Simulation summary

Compound & Symmetry & System & Functional & Carbon-13 contact hyperfine coupling [MHz] & b(¹³C) (where A∥ = a + 2b) [MHz] & Local spin population from Voronoi analysis [electrons] & s-projected spin magnetization within the atom's PAW sphere [electrons] & Site-projected net spin of p character (PAW sphere) [electrons] \\
\hline
4H-SiC & P6$_3$mc & $\mathrm{F_{i}}$–$\mathrm{Be_{Si}}$, 4H polytype, charge 0, spin 1/2, on the hexagonal site of Si, about Cs symmetry, nucleus: C with 4 Si at 1.88 to 1.89 Å, 2.87 Å from the atom with the most spin, mean of 2 alike & DFT-HSE06 & 12.5 & 4.11 & 0.035 & 0.002 & 0.021 \\